Ba2ZrTiO6 (Fm-3m), Pb substituting for Ba, 1 in 8 by GGA-PBEsol => energy of substitution 4.38 eV
TaWS3Se (P3m1), As substituting for Se, 1 in 4 by rev-vdW-DF2 (remark: doubtful: it includes the strain energy of another functional's geometry) => energy of substitution 1.62 eV
monoclinic TaPt₃S₂Se₆ (Pm, no. 6), Sb replacing S (next to 2 Pt and 1 Ta), 1 out of 6 by PBE+D3(BJ) (remark: doubtful) => energy of substitution 0.87 eV
hexagonal YNi₅ (P6/mmm, no. 191), Ca replacing Y, 1 out of 6 by MACE-MPA-0 (machine-learned potential) => energy of substitution 1.26 eV
monoclinic Li₄CuFeCl₈ (C2/m, no. 12), Zn replacing Li (site 2 of 2), 1 out of 8 by GGA-PBEsol => energy of substitution 1.74 eV
Cd4Hg2S5Se (Cm), Te substituting for S (site 1 of 5), 1 in 15 by GGA-PBEsol => energy of substitution 0.61 eV
trigonal WMoSe₂Te₂ (P3m1, no. 156), S replacing Se (next to 3 Mo), 1 out of 8 by rVV10 (remark: doubtful: it includes the strain energy of another functional's geometry) => energy of substitution -0.48 eV
cubic YIn₃N₄ (Pm-3m, no. 221), C replacing N (next to 4 In and 2 Y), 1 out of 16 by DFT-LDA => energy of substitution 3.73 eV
orthorhombic YSc₂N₃ (Pmmm, no. 47), Pb replacing Y, 1 out of 4 by GGA-PBE (remark: doubtful: it includes the strain energy of another functional's geometry) => energy of substitution 6.53 eV
In4PAs3 (Pmm2), S substituting for As (site 1 of 2), 1 in 12 by PET-OMAD-S (machine-learned potential) => energy of substitution -0.60 eV
GeBi2S2Te2, P substituting for S (6-fold site) in a sheet, 1 in 8 by GGA-PBE (remark: doubtful: it includes the strain energy of another functional's geometry) => energy of substitution 1.23 eV
monoclinic BaCaSi₄ (P2/m, no. 10), Y replacing Ba, 1 out of 4 by PET-OMat-S (machine-learned potential) => energy of substitution -0.02 eV
A15 Mo₃Al (Pm-3n, no. 223), Ge replacing Al, 1 out of 8 by RPBE (remark: doubtful: it includes the strain energy of another functional's geometry) => energy of substitution 0.33 eV
rhombohedral PbSnSe₂ (R-3m, no. 166), Bi replacing Pb, 1 out of 7 by GGA-PBE (remark: doubtful) => energy of substitution 0.91 eV
Ge4Si3C3 (Cm), Al substituting for Ge (site 3 of 4), 1 in 12 by DFT-LDA (remark: doubtful: it includes the strain energy of another functional's geometry) => energy of substitution -1.03 eV
hexagonal HfTiB₄ (P6/mmm, no. 191), Ag replacing Ti, 1 out of 4 by GGA-PBEsol => energy of substitution 6.57 eV